{"compound": "ZrWSi", "space_group": "#62", "method": "r2SCAN-L", "average DOS within approximately ±0.4 eV of the Fermi level [states/eV per atom]": 0.412}
{"compound": "FeCo5Ga6", "space_group": "#71", "method": "r²SCAN", "mean atomic volume [Å3/atom]": 11.5}